Simulation summary

- TiSiC₂ (R3m): PBEsol lowest q = 0 optical phonon frequency ν_opt (minus sign if imaginary) 164.2 cm^-1, direction-averaged optical dielectric constant 13.28, direction-averaged n(0) 3.644
- TaMnCoGa (F4̄3m): PBEsol V/N 12.6 Å^3/atom
- ScNaSe₂ (R3m): PBEsol static relative permittivity 14.8
- In3AlN3Sb (Cm): PET-MAD-S 1.6 (machine-learned potential) E_f -0.12 eV per atom
- barium peroxide (C2/m), constrained to the SrO₂ lattice: r²SCAN mean NN distance 1.784 Å, average of the 8 shortest interatomic distances from the Ba site 2.688 Å
- CsTlO₂ (R3̄m), ε_biax = -2.25% in the (0001) plane, all other strains zero: r²SCAN+D3(BJ)-ATM ΔE vs. the undeformed cell 12.98 meV/atom, mean in-plane stress σ∥ (positive = tensile) -5.372 GPa
- BaSr₄Te₅ (C2/m): PBEsol (remark: doubtful) me* 0.34 m0
- HfTi2GeO8 (Immm): LAK calculated bandgap energy 2.44 eV
- RbLuO2 (P63/mmc): PET-OMAD-S (machine-learned potential) (remark: without LO-TO splitting) ω_max(Γ) 470 cm^-1
- Hf₄Ru (I4/m): PET-MAD-S 1.6 (machine-learned potential) lowest q = 0 optical phonon frequency ν_opt (minus sign if imaginary) 61.51 cm^-1
- MnP-type palladium monosilicide (Pnma): optB88-vdW average DOS within approximately ±0.2 eV of the Fermi level 0.287 states/eV per atom
- Ca₆Sn₂O (Fm3̄m): HSE06 lowest q = 0 optical phonon frequency ν_opt (minus sign if imaginary) 41.56 cm^-1
- iridium, -2.25% [111] uniaxial strain: r²SCAN phonon resistivity ρph perpendicular to c at room temperature 4.516 μΩ cm, e-ph resistivity at room temperature (I ∥ c) 4.583 μΩ cm, electron-phonon coupling constant λ 0.425, electron MFP at room temperature 8.770 nm [experiment: unstrained Ir (Fm-3m): electron–phonon coupling constant 0.34 (by McMillan's formula, from Tc and Debye temperature with mu* = 0.13); unstrained Ir (fcc, Fm-3m): resistivity 5.3 μΩ cm (273 K), resistivity 4.9 μΩ cm]
- Hf₃Ru₂Pt (P4/mmm), constrained to the Hf₃Ru₂Ni lattice: PET-OMat-S (machine-learned potential) (remark: without LO-TO splitting) ω_max(Γ) 200 cm^-1
- Sr₂Ga₃Al₄Si (P4̄m2): r²SCAN V/N 21.1 Å^3/atom
- Co₄Al₃Si (Im3̄m): PET-OMat-S (machine-learned potential) transverse sound velocity vt of the polycrystalline aggregate 3.553 km s⁻¹, Debye temperature ΘD from the average sound velocity 527.1 K